Compound  Space group  System  Method  Result
GdPt3 (1 1 1) surface  #221  7.1 Å film  DFT (PBE)  net moment 1.78 μB per atom
Hf2Mn  #227  Mg(Mn), 1 in 8  DFT (PBEsol)  lattice constant a 11.98 Å; mean distance from the doped site to its 12 nearest neighbours 2.922 Å; change in volume per atom 3.094 %
NaLi2N3O6  #44  -  r2SCAN0  calculated band gap 5.06 eV
ordered Ta0.5Nb0.5Ru  #123  W(Ta), 1 in 8  DFT (PBE)  lattice constant a 3.049 Å; lattice constant c 6.896 Å; mean distance from the doped site to its 8 nearest neighbours 2.667 Å; change in volume per atom -0.287 %